Task: estimate the PET-OMAD-S (machine-learned potential) result for In2BiSbSe4 (P2/m) (+0.8% biaxial strain in the (001) plane) (remark: without LO-TO splitting).
Answer: highest Γ-point phonon frequency 147 cm⁻¹